Simulation summary

According to optB88-vdW, a (010)-oriented surface of NbRbS₃ in Cmc2₁, orthorhombic (18.2 Å thick film) (remark: doubtful: it includes the strain energy of another functional's geometry) has a surface formation energy of 0.31 J/m^2.
According to HSE06, the (010) surface of La6PtZn5 in Cmmm (7.8 Å film) (remark: doubtful: it includes the strain energy of another functional's geometry) has a surface formation energy of 0.89 J/m^2.
At the vdW-DF-cx level, the (100) surface of Ti2TaNb3 in P-1 (10.4 Å film) (remark: doubtful: it includes the strain energy of another functional's geometry) shows a surface formation energy of 2.79 J/m^2.
According to EAM (force field), the (001) surface of FePd3Au in C2/c (4.5 Å film) has a surface formation energy of 1.44 J/m^2.
According to r2SCAN+rVV10+SOC, the (11-20) surface of CsScS2 in R3m (9.6 Å film) has a surface formation energy of 0.59 J/m^2.
According to SevenNet-0 (machine-learned potential), a (110)-oriented surface of NiIr₈ in I4/mmm, tetragonal (11.4 Å thick film) has a surface formation energy of 2.49 J/m^2.
At the r2SCAN+D4 level, a (100)-oriented surface of InAg₂BS₄ in I4̄, tetragonal (5.5 Å thick film) shows a surface formation energy of 0.60 J/m^2.
According to PET-OMAD-S (machine-learned potential), a (110)-oriented surface of ZnAgScY in F4̄3m, cubic (7.3 Å thick film) has a surface formation energy of 1.10 J/m^2.
At the LDA level, a (100)-oriented surface of CoRh₂Mo in I4/mmm, tetragonal (5.6 Å thick film) (remark: doubtful: it includes the strain energy of another functional's geometry) shows a surface formation energy of 3.53 J/m^2.
At the PET-OMat-S (machine-learned potential) level, a (100)-oriented surface of Ga₂PdRhLa in P4/nmm, tetragonal (8.7 Å thick film) shows a surface formation energy of 1.09 J/m^2.
According to PET-OMat-S (machine-learned potential), the (10-10) surface of Zr6GeBi2 in P-62m (19.8 Å film) has a surface formation energy of 1.12 J/m^2.
According to PET-OMAD-S (machine-learned potential), a (010)-oriented surface of Sn₄AuSb in C2/c, monoclinic (8.7 Å thick film) has a surface formation energy of 0.55 J/m^2.
At the PBEsol level, a (101)-oriented surface of In₄PdY₅ in P4/mmm, tetragonal (10.3 Å thick film) shows a surface formation energy of 1.26 J/m^2.
At the r²SCAN level, a (112̄0)-oriented surface of In₂AuNiPd in P3m1, trigonal (4.4 Å thick film) shows a surface formation energy of 0.93 J/m^2.
At the r2SCAN+D3(BJ) level, a (112̄0)-oriented surface of ordered Mg₀.₅Hg₀.₅S in R3̄m, rhombohedral (7.9 Å thick film) (remark: doubtful: it includes the strain energy of another functional's geometry) shows a surface formation energy of 0.47 J/m^2.
According to r²SCAN, a (110)-oriented surface of ordered Zr₀.₂Ti₀.₈Fe in P4/mmm, tetragonal (8.4 Å thick film) (remark: doubtful: the cells may be in different spin or electronic states, so their differences needn't come from the stated change) has a surface formation energy of 2.69 J/m^2.
According to r²SCAN, a (001)-oriented surface of PtHfGe in Pnma, orthorhombic (7.6 Å thick film) has a surface formation energy of 2.07 J/m^2.
At the HSE06 level, a (010)-oriented surface of Ti₂Zr₂C₃ in C2/m, monoclinic (4.8 Å thick film) (remark: doubtful: it includes the strain energy of another functional's geometry) shows a surface formation energy of 3.15 J/m^2.
At the WC level, the (001) surface of CaGa2Al in Pnma (16.7 Å film) (remark: doubtful: it includes the strain energy of another functional's geometry) shows a surface formation energy of 0.99 J/m^2.
At the WC level, a (010)-oriented surface of lead sulfide in P2₁/m, monoclinic (8.0 Å thick film) (remark: doubtful: it includes the strain energy of another functional's geometry) shows a surface formation energy of 0.25 J/m^2.
At the WC level, the (11-20) surface of MgYCuP2 in P3m1 (16.0 Å film) (remark: doubtful: it includes the strain energy of another functional's geometry) shows a surface formation energy of 1.24 J/m^2.
At the PBEsol level, a (001)-oriented surface of AlCaF₆ in Fm3̄m, cubic (8.1 Å thick film) shows a surface formation energy of 0.30 J/m^2.
According to PBEsol, the (100) surface of BaTiRhP2 in I-4m2 (5.9 Å film) has a surface formation energy of 1.50 J/m^2.
According to vdW-DF3-opt2, the (11-20) surface of Sr2AuN in R3m (7.6 Å film) (remark: doubtful: it includes the strain energy of another functional's geometry) has a surface formation energy of 0.74 J/m^2.
According to r2SCAN+SOC, the (010) surface of Ca2SnSe4 in Pbam (5.8 Å film) (remark: doubtful: it includes the strain energy of another functional's geometry) has a surface formation energy of 0.64 J/m^2.
According to HISS, a (100)-oriented surface of ordered Rb₀.₈K₀.₂F in I4/m, tetragonal (8.8 Å thick film) (remark: doubtful: it includes the strain energy of another functional's geometry) has a surface formation energy of 0.25 J/m^2.
At the SevenNet-l3i5 (machine-learned potential) level, the (10-10) surface of NbMn2 in P63/mmc (4.1 Å film) shows a surface formation energy of 2.45 J/m^2.
At the r²SCAN level, a (010)-oriented surface of WSi₂C₃ in Imm2, orthorhombic (14.3 Å thick film) shows a surface formation energy of 1.43 J/m^2.
According to PBEsol, a (100)-oriented surface of Ni₄PdFe in C2/m, monoclinic (11.3 Å thick film) has a surface formation energy of 2.59 J/m^2.
At the HSE06 level, a (112̄0)-oriented surface of rubidium hexafluororuthenate(V) in R3̄m, rhombohedral (7.8 Å thick film) shows a surface formation energy of 0.07 J/m^2.
According to CHGNet 0.3.0 (machine-learned potential), a (100)-oriented surface of Al₂Fe₃ in Fdd2, orthorhombic (6.4 Å thick film) (remark: doubtful: the cells may differ in a second way, such as a distortion that only some of them made, so their differences needn't come from the stated change) has a surface formation energy of 1.19 J/m^2.
At the HISS level, a (100)-oriented surface of calcium tungstate in I4₁/amd, tetragonal (7.4 Å thick film) (remark: doubtful: it includes the strain energy of another functional's geometry) shows a surface formation energy of 0.38 J/m^2.